Q: What does PBEsol on HSE06 geometries give for O on N's site next to interstitial H in BN in F-43m (charge +1, spin 1/2, about C3v symmetry, nucleus: N with 4 B at 1.51 to 1.57 Å, 2.05 Å from the atom with the most spin, mean of 3 alike) (remark: this charge is never the stable one)?
A: The ¹⁴N isotropic hyperfine coupling constant is 0.57 MHz, the nitrogen-14 anisotropic hyperfine parameter (A∥ − a)/2 is 2.85 MHz, the ¹⁴N nuclear quadrupole coupling constant is 0.56 MHz and the site spin magnetisation (Voronoi-cell integration) is 0.041 electrons.

Task: estimate the HSE06 result for the V<sub>N</sub>–Y<sub>Al</sub> center in wurtzite AlN (charge -2, spin 1/2, about Cs symmetry, nucleus: N with 4 Al at 1.86 to 1.99 Å, 3.53 Å from the atom with the most spin, mean of 2 alike).
Answer: ¹⁴N isotropic hyperfine coupling constant 33.2 MHz, nitrogen-14 anisotropic hyperfine parameter (A∥ − a)/2 2.51 MHz, site spin magnetisation (Voronoi-cell integration) 0.067 electrons, N<sub>s</sub>↑ − N<sub>s</sub>↓ in the atom's PAW sphere 0.011 electrons and atomic p spin population ρ<sub>p</sub> (PAW sphere) 0.033 electrons

Q: What does PBEsol on HSE06 geometries give for Co on Si's site in Si2N2O in Cmc21 (charge +1, spin 3, about C1 symmetry, nucleus: N with 2 Si at 1.72 to 1.73 Å and 1 Co at 1.80 Å, 1.8 Å from the atom with the most spin) (remark: not a gapped ground state in this method)?
A: The ¹⁴N isotropic hyperfine coupling constant is 4.60 MHz, the nitrogen-14 anisotropic hyperfine parameter (A∥ − a)/2 is 1.38 MHz, the ¹⁴N nuclear quadrupole coupling constant is -0.47 MHz and the site spin magnetisation (Voronoi-cell integration) is 0.448 electrons.

Q: What does HSE06 give for the N<sub>O</sub>–F<sub>O</sub> center in theta-Al<sub>2</sub>O<sub>3</sub> (charge -1, spin 1/2, on the O site with 3 Al at a mean 1.83 Å and the O site with 4 Al at a mean 1.93 Å, about C1 symmetry, nucleus: N with 4 Al at 1.81 to 1.91 Å, part of the defect, 4.23 Å from the atom with the most spin) (remark: this charge is never the stable one)?
A: The ¹⁴N isotropic hyperfine coupling constant is 2.18 MHz, the nitrogen-14 anisotropic hyperfine parameter (A∥ − a)/2 is 0.13 MHz, the ¹⁴N nuclear quadrupole coupling constant is -0.58 MHz, the quadrupole asymmetry parameter is 0.46, the site spin magnetisation (Voronoi-cell integration) is 0.002 electrons and the N<sub>s</sub>↑ − N<sub>s</sub>↓ in the atom's PAW sphere is 0.001 electrons.

Q: What does HSE06 give for Al on Ge's site next to N on O's site in α-quartz GeO2 in P3121 (charge +1, spin 1/2, about C1 symmetry, nucleus: N with 1 O at 1.33 Å, 1 Ge at 1.92 Å and 1 Al at 1.94 Å, part of the defect and with the most spin)?
A: The ¹⁴N isotropic hyperfine coupling constant is 39.4 MHz, the nitrogen-14 anisotropic hyperfine parameter (A∥ − a)/2 is 35.1 MHz, the ¹⁴N nuclear quadrupole coupling constant is 4.67 MHz, the quadrupole asymmetry parameter is 0.81, the site spin magnetisation (Voronoi-cell integration) is 0.665 electrons and the N<sub>s</sub>↑ − N<sub>s</sub>↓ in the atom's PAW sphere is 0.022 electrons.

Task: estimate the r2SCAN on HSE06 geometries result for N on O's site next to Sr on Hf's site in HfO2 in Pca21 (charge 0, spin 1/2, on the O site with 3 Hf at a mean 2.10 Å, about C1 symmetry, nucleus: N with 1 O at 1.38 Å, 2 Hf at 2.16 to 2.17 Å and 1 Sr at 2.71 Å, part of the defect and with the most spin) (remark: the electron may be partly the host's own; in a test radical the isotropic part was over 25% off the all-electron value).
Answer: ¹⁴N isotropic hyperfine coupling constant 51.5 MHz and nitrogen-14 anisotropic hyperfine parameter (A∥ − a)/2 39.6 MHz

Task: estimate the PBEsol on HSE06 geometries result for the V<sub>Ga</sub>–In<sub>Ga</sub> center in wurtzite GaN (charge -2, spin 1/2, about Cs symmetry, nucleus: N with 3 Ga at 1.85 to 1.86 Å, 3.41 Å from the atom with the most spin, mean of 2 alike).
Answer: ¹⁴N isotropic hyperfine coupling constant 7.24 MHz, nitrogen-14 anisotropic hyperfine parameter (A∥ − a)/2 5.59 MHz, ¹⁴N nuclear quadrupole coupling constant -1.58 MHz and site spin magnetisation (Voronoi-cell integration) 0.122 electrons

Q: What does DD-PBE0 on HSE06 geometries give for a Pd<sub>Si</sub> center in beta-Si<sub>3</sub>N<sub>4</sub> in P6<sub>3</sub>/m, #176 (charge -2, spin 1, about Cs symmetry, nucleus: N with 2 Si at 1.65 Å and 1 Pd at 2.06 Å, 2.06 Å from the atom with the most spin)?
A: The ¹⁴N isotropic hyperfine coupling constant is 22.5 MHz, the nitrogen-14 anisotropic hyperfine parameter (A∥ − a)/2 is 4.41 MHz, the ¹⁴N nuclear quadrupole coupling constant is -2.16 MHz and the site spin magnetisation (Voronoi-cell integration) is 0.176 electrons.

Q: What does r2SCAN on HSE06 geometries give for the N<sub>Ge</sub>–In<sub>Ge</sub> center in diamond-cubic Ge (at the measured lattice, charge -1, spin 1/2, about C3v symmetry, nucleus: N with 3 Ge at 2.05 to 2.06 Å and 1 In at 2.32 Å, part of the defect, 2.05 Å from the atom with the most spin) (remark: the cell is far too small for this state; sensitive to the k-mesh; in a test radical the isotropic part was over 25% off the all-electron value)?
A: The ¹⁴N isotropic hyperfine coupling constant is 133 MHz and the nitrogen-14 anisotropic hyperfine parameter (A∥ − a)/2 is 0.74 MHz.

Q: What does HSE06 give for the N<sub>O</sub>–Li<sub>Mg</sub> center in B1 MgO (charge -1, spin 1/2, about C4v symmetry, nucleus: N with 5 Mg at 2.10 to 2.14 Å and 1 Li at 2.23 Å, part of the defect and with the most spin)?
A: The ¹⁴N isotropic hyperfine coupling constant is 14.2 MHz, the nitrogen-14 anisotropic hyperfine parameter (A∥ − a)/2 is 36.3 MHz, the ¹⁴N nuclear quadrupole coupling constant is 6.99 MHz, the quadrupole asymmetry parameter is 0.00, the site spin magnetisation (Voronoi-cell integration) is 0.802 electrons and the N<sub>s</sub>↑ − N<sub>s</sub>↓ in the atom's PAW sphere is 0.016 electrons.

Q: What does DD-PBE0 on HSE06 geometries give for Ag on Zn's site next to N on O's site in wurtzite ZnO in P63mc (charge -1, spin 1/2, about C3v symmetry, nucleus: N with 3 Zn at 1.92 Å and 1 Ag at 2.14 Å, part of the defect and with the most spin)?
A: The ¹⁴N isotropic hyperfine coupling constant is 20.6 MHz, the nitrogen-14 anisotropic hyperfine parameter (A∥ − a)/2 is 26.9 MHz, the ¹⁴N nuclear quadrupole coupling constant is 4.49 MHz and the site spin magnetisation (Voronoi-cell integration) is 0.574 electrons.